Computed values

At the MACE-MPA-0 (machine-learned potential) level, La2Fe4AsPN2 (space group Amm2) (remark: doubtful: the cell and its end members may not have kept one structure) shows a formation energy referenced to the Cmcm phases of LaFe₂PN and LaFe₂AsN of -0.445 meV per atom.